Simulation summary

[r2SCAN] a-In–Ga–Zn–O with cation ratio In:Ga:Zn = 4:2:3, O atom (bonded to 2 In, 1 Ga and 1 Zn; 2.66 Å from the defect) at an O vacancy with one H 3.4 Å away (charge -1; as H on metal; the missing O was bonded to 1 In, 1 Ga and 2 Zn; the metals nearest to the vacant site are In at 1.4 Å, In at 2.1 Å, In at 2.1 Å, Zn at 3.0 Å and Ga at 3.4 Å) (remark: such values missed their lab check; a learned potential made the glass; metals trap two of the electrons, and in HSE06 such forms are almost never as stable as charge +1): ¹⁷O QCC (C_Q) = 2.11 MHz, quadrupolar asymmetry parameter η_Q = 0.85